Computed values

Q: What does r2SCAN meta-GGA give for Al$_{8}$Cu$_{4}$Ho (space group I4/mmm)?
A: The bulk modulus B$_{0}$ is 115 GPa.

Task: estimate the rev-vdW-DF2 result for BiSnLa (space group Cmcm).
Answer: E$_{form}$ -0.8 eV/atom

Task: estimate the TASK result for Ti$_{8}$O$_{13}$ (space group R$\bar{3}$).
Answer: calculated direct–fundamental bandgap difference (TASK) 0.13 eV

Task: estimate the r2SCAN meta-GGA result for the (0001) surface plane of AlLiK$_{2}$H$_{6}$ (space group R$\bar{3}$m).
Answer: surface energy 0.5 J/m2